Calculated properties

At the rVV10 level, YSnPBr (R3m) shows a volume of 28.9 Å^3/atom.